First-principles data

When the reaction O-[C3H9Si]* + Ru(EtCp)(dmpd) → O-Ru(EtCp)* + [C3H9Si]dmpd (Ru(EtCp)(dmpd) = (2,4-dimethylpentadienyl)(ethylcyclopentadienyl)ruthenium) at a full inhibitor layer of (dimethylamino)trimethylsilane (bound by SiMe3(NMe2) + H* → SiC3H9* + C2H7N; 0.7 per nm²) on methylated amorphous SiO2 as a model for SiOCH, with 2.8 Si–CH3 nm⁻² and 1.4 OH nm⁻² (1.45 nm² supercell, gas pressure 10 Pa) is calculated with transition-state theory on HSE06-D3(BJ)//r2SCAN+rVV10 (remark: not checked against measurements; one patch of a glass that a learned potential made; the slab may have a lower form; with estimated vibrations), the common logarithm of the forward reaction rate coefficient (per second, from the adsorbed state) at 250 °C is -19.2.

When the reaction [C2H6N]* + Hf(NEtMe)4 → NEtMe* + [C2H6N]Hf(NEtMe)3 (Hf(NEtMe)4 = tetrakis(ethylmethylamido)hafnium) at a full inhibitor layer of bis(dimethylamino)dimethylsilane (bound by SiMe2(NMe2)2 → SiC4H12N* + C2H6N*; 1.3 per nm²) on bare W(110) (1.48 nm² cell, gas at 10 Pa) is calculated with transition-state theory on rev-vdW-DF2//r2SCAN+rVV10 (remark: not checked against measurements; from a constrained structure, not a true saddle; with estimated vibrations), the common logarithm of the forward reaction rate coefficient (per second, from the adsorbed state) at 250 °C is -22.2.

We ran transition-state theory on HSE06-D3(BJ)//r2SCAN+rVV10 on the reaction [C2H2N3]* + Hf(NMe2)4 → NMe2* + [C2H2N3]Hf(NMe2)3 (Hf(NMe2)4 = tetrakis(dimethylamido)hafnium) at a full inhibitor layer of 1,2,4-triazole (bound by triazole + NH2* → C2H2N3* + NH3; 3.4 per nm²), less one molecule per cell, on a-Si3N4 surface bearing 4.3 NH2 groups and 4.3 NH groups per nm² (1.16 nm² supercell, gas pressure 10 Pa) (remark: not checked against measurements; its edge-sharing tetrahedra may be unusually reactive; one patch of a glass that a learned potential made; the slab has a lower form; with estimated vibrations) and found that its common logarithm of the forward reaction rate coefficient (per second, from the adsorbed state) at 250 °C is -5.9.

We ran transition-state theory on rev-vdW-DF2//r2SCAN+rVV10 on the reaction O-H* + PH2(tBu) → O-PH2* + isobutane (PH2(tBu) = (tert-butyl)phosphine) on a-Al2O3 with a surface OH coverage of 7.2 per nm² (1.11 nm² supercell, gas pressure 10 Pa) (remark: this method missed its lab check on sticking probabilities; one patch of a glass that a learned potential made; other bonds change too; the slab has a lower form; with estimated vibrations) and found that its common logarithm of the forward reaction rate coefficient (per second, from the adsorbed state) at 250 °C is -13.7.

When the reaction O-H* + HfCp2Cl2 → O-Hf(C5H5)Cl2* + CpH (HfCp2Cl2 = dichlorobis(cyclopentadienyl)hafnium) at a full inhibitor layer of butanethiol (bound by BuSH + OH* → C4H9S* + H2O; 3.3 per nm²), less one molecule per cell, on a-HfO2 with a surface OH coverage of 6.7 per nm² (1.19 nm² supercell, gas pressure 10 Pa) is calculated with transition-state theory on optB88-vdW//r2SCAN+rVV10 (remark: not checked against measurements; from a constrained structure, not a true saddle; one patch of a glass that a learned potential made; with estimated vibrations), the common logarithm of the forward reaction rate coefficient (per second, from the adsorbed state) at 250 °C is 0.0.

We ran transition-state theory on rev-vdW-DF2//r2SCAN+rVV10 on the reaction CoCp2 → C10H9Co* + H* (by C-H scission; CoCp2 = bis(cyclopentadienyl)cobalt) at a full inhibitor layer of aniline (bound by aniline → C6H6N* + ½ H2; 5.4 per nm²) on pristine Cu(111) (1.48 nm² supercell, gas pressure 10 Pa) (remark: not checked against measurements; a structure isn't fully relaxed; a surface atom is drawn up, over an unknown barrier; from a constrained structure, not a true saddle; with estimated vibrations) and found that its common logarithm of the forward reaction rate coefficient (per second, from the adsorbed state) at 250 °C is -14.7.

We ran transition-state theory on HSE06-D3(BJ)//r2SCAN+rVV10 on the reaction HfCl4 → HfCl3* + Cl* (opening one of the surface's Si-Si bonds) on Cl-passivated Si(100)-2×1 with each dimer atom bonded to one Cl (1.18 nm² supercell, gas pressure 10 Pa) (remark: r2SCAN+rVV10 missed its lab check on sticking probabilities; a higher saddle may lie on the way; a lower path may exist; the saddle covers only part of the step; with estimated vibrations) and found that its common logarithm of the forward reaction rate coefficient (per second, from the adsorbed state) at 250 °C is -10.4.

We ran transition-state theory on HSE06-D3(BJ)//r2SCAN+rVV10 on the reaction Ru(tmm)(CO)3 → Ru(tmm)(CO)2* + CO (Ru(tmm)(CO)3 = tricarbonyl(trimethylenemethane)ruthenium) at a full inhibitor layer of butylphosphonic acid (bound by BuPO3H2 + OH* → PC4H10O3* + H2O; 4.5 per nm²), less one molecule per cell, on hydroxylated m-ZrO2(-111), bridging OH coverage 4.5 nm⁻² (1.33 nm² supercell, gas pressure 10 Pa) (remark: not checked against measurements; a surface atom is drawn up, over an unknown barrier; from a constrained structure, not a true saddle; the reference layer relaxed to a lower form; with estimated vibrations) and found that its common logarithm of the forward reaction rate coefficient (per second, from the adsorbed state) at 250 °C is -48.8.

When the reaction toluidine → C7H8N* + H* (by N-H scission; toluidine = p-toluidine) on pristine Ru(0001) (1.01 nm² supercell, gas pressure 10 Pa) is calculated with transition-state theory on rev-vdW-DF2//r2SCAN+rVV10 (remark: this method missed its lab check on sticking probabilities; with estimated vibrations), the common logarithm of the forward reaction rate coefficient (per second, from the adsorbed state) at 250 °C is 6.2.

When the reaction [C4H9S]* + RuCp2 → C5H5* + [C4H9S]Ru(C5H5) (RuCp2 = bis(cyclopentadienyl)ruthenium) at a full inhibitor layer of butanethiol (bound by BuSH → C4H9S* + ½ H2; 5.6 per nm²), less one molecule per cell, on bare TiN(100) (1.78 nm² cell, gas at 10 Pa) is calculated with transition-state theory on optB88-vdW//r2SCAN+rVV10 (remark: not checked against measurements; from a constrained structure, not a true saddle; the reference layer relaxed to a lower form; with estimated vibrations), the common logarithm of the forward reaction rate coefficient (per second, from the adsorbed state) at 250 °C is -30.0.